| Compound | System | Method | Remark | Result |
|---|---|---|---|---|
| hydroxylated (101) face of α-cristobalite (SiO2) bearing 4.9 Q³ silanols per nm² | etch step (*CH2)(*O)2SiF + HF(g) + H2O(g) → (*CH2)(*O)SiF2 + *OH + H2O(g) (HF breaking the Si-O back bond, with H2O as the proton's relay; CH2 in place of one of the site's O neighbours), simulation cell of 1.63 nm² | rev-vdW-DF2//r2SCAN+rVV10 | not checked against measurements; a better way to the gas may need less | desorption energy of the gaseous product 0.50 eV |
| Cl/Si(001)-(2×1) | reaction P(SiH3)3(g) + Cl* → P(SiH3)2* + SiH3Cl(g) (exchange with a surface group; the two bonds swap partners) at a surface Ge atom next to Si, A = 2.36 nm² per surface cell | r2SCAN+rVV10 | not checked against measurements; includes a rearrangement after desorption | desorption energy of the gaseous product -0.30 eV |
| Mo(110) with 8.0 O per nm² on its terrace | etch step *MoO + *O → MoO2(g) (the Mo is an adatom, and takes O from the terrace), 1.12 nm² cell | RPBE//r2SCAN+rVV10 | not checked against measurements; the open-shell product is less sure | desorption energy of the gaseous product 2.98 eV; desorption energy of the gaseous product (from its lowest adsorbed form found) 3.57 eV |
| Cl/Si(001)-(2×1) | reaction SiH4(g) + Cl* → H* + SiH3Cl(g) (exchange with a surface group; the two bonds swap partners) at a surface Si atom, A = 2.36 nm² per surface cell | ωB97M-V//r2SCAN+rVV10 | not checked against measurements; includes a rearrangement after desorption | desorption energy of the gaseous product 0.07 eV |
| monoclinic HfO2(001), hydroxylated, with 7.6 bridging OH groups per square nanometre | etch step *Hf + *OH + HF(g) → *Hf-F + H2O(g) (HF turning OH into H2O), surface area of 1.06 nm² per cell | rev-vdW-DF2//r2SCAN+rVV10 | not checked against measurements; a better way to the gas may need less | desorption energy of the gaseous product 0.56 eV |
| Ru(0001) with a terrace F density of 4.0 per nm² | etch step *RuO2 + *F → RuO2F(g) (the Ru is an adatom, and takes F from the terrace), surface area of 1.01 nm² per cell | r2SCAN+rVV10 | not checked against measurements; a structure isn't fully relaxed; the open-shell product is less sure | desorption energy of the gaseous product 4.33 eV |
| AlN(10-10) at zero adsorbate coverage | etch step *NH2 + *NH → *N + NH3(g) (NH3 forming from NH2 and a neighbouring NH; once the site has reacted with 3 HCl), surface area of 0.93 nm² per cell | RPBE//r2SCAN+rVV10 | not checked against measurements; a better way to the gas may need less | desorption energy of the gaseous product 0.74 eV |
| a-Si3N4 (NH2 areal density = 4.3 nm⁻², NH areal density = 4.3 nm⁻²) | etch step (*N)3SiF + HF(g) + NH3(g) → (*N)2SiF2 + *NH + NH3(g) (HF breaking the Si-N back bond, with NH3 as the proton's relay), at the Si atom initially bonded to one F (1.60 Å) and three N (1.73, 1.76, 1.78 Å), 1.73 Å bond cleaved, 1.16 nm² surface cell | rev-vdW-DF2//r2SCAN+rVV10 | not checked against measurements; a better way to the gas may need less; its edge-sharing tetrahedra may be unusually reactive; one patch of a glass that a learned potential made; one site of one small amorphous model; other bonds change too; the surface is metastable, as it has a lower form | desorption energy of the gaseous product 0.44 eV |